Calculated properties

formula & system & method & remark & result \\
\hline
clean Ru(0001) & pentakis(dimethylamido)tantalum adsorbed on a full inhibitor layer of butanethiol (bound by BuSH → C4H9S* + ½ H2; 5.7 per nm²), 1.57 nm² cell, gas at 10 Pa & transition-state theory on rev-vdW-DF2//r2SCAN+rVV10 & not checked against measurements; with estimated vibrations & log10(θ) at adsorption-desorption equilibrium for the intact molecule, 250 °C, reactions ignored -11.2 \\
non-crystalline SiO2 with 4.1 surface OH groups per square nanometer & H2 adsorbed on a full inhibitor layer of pivalic acid (bound by tBuCOOH + OH* → C5H9O2* + H2O; 2.8 per nm²), 1.45 nm² cell, gas at 10 Pa & transition-state theory on optB88-vdW//r2SCAN+rVV10 & r2SCAN+rVV10 missed its lab check on layers' densities and losses; one patch of a glass that a learned potential made; the slab has a lower form & log10(θ) at adsorption-desorption equilibrium for the intact molecule, 250 °C, reactions ignored -6.6 \\
non-crystalline TiO2 with 4.1 surface OH groups per square nanometer & (cyclopentadienyl)trimethoxohafnium adsorbed, 1.46 nm² cell, gas at 10 Pa & transition-state theory on rev-vdW-DF2//r2SCAN+rVV10 & not checked against measurements; one patch of a glass that a learned potential made & log10(θ) at adsorption-desorption equilibrium for the intact molecule, 250 °C, reactions ignored -3.1 \\
clean W(110) & bis(cyclopentadienyl)dihydridomolybdenum adsorbed on a full inhibitor layer of aniline (bound by aniline → C6H6N* + ½ H2; 2.0 per nm²), less one molecule per cell,, 1.48 nm² cell, gas at 10 Pa & transition-state theory on r2SCAN+rVV10 & not checked against measurements; with estimated vibrations & log10(θ) at adsorption-desorption equilibrium for the intact molecule, 250 °C, reactions ignored 0.0 \\
a-Si3N4 with 4.3 NH2/nm² and 4.3 NH/nm² & bis(ethylcyclopentadienyl)ruthenium adsorbed on a full inhibitor layer of pivalic acid (bound by tBuCOOH + NH2* → C5H9O2* + NH3; 3.4 per nm²), 1.16 nm² cell, gas at 10 Pa & transition-state theory on rev-vdW-DF2//r2SCAN+rVV10 & not checked against measurements; one patch of a glass that a learned potential made; the slab has a lower form; with estimated vibrations & log10(θ) at adsorption-desorption equilibrium for the intact molecule, 250 °C, reactions ignored -9.6 \\
amorphous Al2O3 with 7.2 OH per nm² & Mo(CO)6 adsorbed on a full inhibitor layer of (dimethylamino)trimethylsilane (bound by SiMe3(NMe2) + H* → SiC3H9* + C2H7N; 2.7 per nm²), 1.11 nm² cell, gas at 10 Pa & transition-state theory on HSE06-D3(BJ)//r2SCAN+rVV10 & not checked against measurements; one patch of a glass that a learned potential made; the slab has a lower form; with estimated vibrations & log10(θ) at adsorption-desorption equilibrium for the intact molecule, 250 °C, reactions ignored -6.5 \\
amorphous HfO2 with 6.7 OH per nm² & tetrakis(dimethylamido)hafnium adsorbed on a full inhibitor layer of trimethoxy(propyl)silane (bound by Si(nPr)(OMe)3 + H* → SiC5H13O2* + CH4O; 2.5 per nm²), 1.19 nm² cell, gas at 10 Pa & transition-state theory on optB88-vdW//r2SCAN+rVV10 & not checked against measurements; one patch of a glass that a learned potential made; with estimated vibrations & log10(θ) at adsorption-desorption equilibrium for the intact molecule, 250 °C, reactions ignored -7.3 \\
bare Mo(110) & MoO2Cl2 adsorbed on a full inhibitor layer of trimethoxy(propyl)silane (bound by Si(nPr)(OMe)3 → SiC5H13O2* + CH2O* + ½ H2; 2.0 per nm²), 1.54 nm² cell, gas at 10 Pa & transition-state theory on r2SCAN+rVV10 & not checked against measurements; it binds more strongly between the inhibitors; the adsorbed precursor is ionized, so this holds only at about one per cell; with estimated vibrations & log10(θ) at adsorption-desorption equilibrium for the intact molecule, 400 °C, reactions ignored -5.1 \\
bare Cu(110) & butanethiol adsorbed, 1.08 nm² cell, gas at 10 Pa & transition-state theory on rev-vdW-DF2//r2SCAN+rVV10 & this method missed its lab check on desorption & log10(θ) at adsorption-desorption equilibrium for the intact molecule, 250 °C, reactions ignored -3.6 \\
bare TiN(100) & MoF6 adsorbed, 1.16 nm² cell, gas at 10 Pa & transition-state theory on optB88-vdW//r2SCAN+rVV10 & not checked against measurements; a structure isn't fully relaxed & log10(θ) at adsorption-desorption equilibrium for the intact molecule, 250 °C, reactions ignored 0.0 \\